Computed values

r2SCAN+rVV10 predicts that Ba₃GeO (space group I4/mcm) has a first-neighbor distance r(Ba–O) of 2.69 angstrom and a first-neighbor distance r(Ba–Ge) of 3.42 angstrom.